r²SCAN run on Hf4N3 in R-3m, no. 166 finished: energy released on reaction with solid magnesium = 0.00 eV per Mg atom, first-step magnesium uptake by weight of starting material = 0.0 %